{"formula": "InB₃P₂As₂", "sg": "Amm2, No. 38", "case": "neutral As vacancy (V_As), 72-atom cell", "xc": "LDA", "density of states within about 0.4 eV of the Fermi energy [states/eV per atom]": 0.140}